Calculated properties

We ran r2SCAN ΔSCF on r2SCAN+rVV10 geometries on a Cl atom (bonded to Ta of the surface; one of 4 alike) of reacted SiCl4 (split into Si (on N) and 4 × Cl (on Ta)) on distorted form of the adsorbate-free c-TaN(100) surface (coverage 0.65 per nm²) (remark: not checked against measurements; the thin slab distorts; the surface is metastable, as it has a lower form; the slab is probably too thin, so it may be 0.4 eV off; other products may be lower) and found that its ΔE_B(Cl 2p3/2) relative to Si-bonded Cl in SiCl4 gas with the surface's pre-adsorption work function added is -4.58 eV, its Cl 2p3/2 binding-energy shift excluding final-state relaxation, relative to Cl bound to Si in gaseous SiCl4 and aligned to the vacuum level by adding the adsorbate-free work function is -1.88 eV and its final-state relaxation contribution to the Cl 2p3/2 chemical shift from chlorine bonded to silicon in the free SiCl4 molecule, vacuum-referenced by adding the adsorbate-free surface's work function is -2.70 eV. We ran HSE06 ΔSCF on r2SCAN geometries on the metal atom (of those within 4 Å) whose 1s level changes most at an O vacancy (charge +2) in amorphous indium-gallium oxide (1:1 In:Ga) (remark: not checked against measurements; a learned potential made the glass; some sites include a lasting rearrangement of the glass) and found that its 1-standard-deviation spread of the Ga 2p XPS chemical shift over the 6 sites at which that atom is gallium is 0.51 eV and its 1-standard-deviation spread of the In 3d XPS chemical shift over the 10 sites at which that atom is indium is 0.56 eV. When the gas-phase reaction Si(NEt2)4 + HF → SiF(NEt2)3 + HNEt2 is calculated with transition-state theory on r2SCAN-D4//PBE0-D3(BJ) (remark: not checked against measurements; the barrier from the reactants' complex may be much higher), the log10 k_eff (s⁻¹) per molecule at 100 Pa co-reactant pressure and 200 °C is -1.7, the log10 k_eff (s⁻¹) per molecule at 100 Pa co-reactant pressure and 300 °C is -1.0 and the log10 k_eff (s⁻¹) per molecule at 100 Pa co-reactant pressure and 400 °C is -0.6. When an excess chlorine atom in a-Ti37Al27C36 (in one cell, at the most stable site, with nearby atoms Al 2.34, Ti 2.58, Al 2.62, Al 2.69 Å away, without zero-point energy) is calculated with PBEsol on rescaled r2SCAN geometries (remark: not checked against measurements; a site's energy may be too low, if the glass itself settled; a most stable site has a host atom moved to another place, and a lower one may have been missed; a learned potential made the glass), the solution energy per atom at the most stable site relative to Cl2 gas is -0.60 eV.